Simulation summary

Mo(110) with 3.6 F per nm² on its terrace, etch step *MoF2 + *F → MoF3(g) (the Mo is an adatom, and takes F from the terrace), 1.12 nm² cell | r²SCAN+rVV10 | Bader charge of the reacting F atom at the transition state: -0.72 e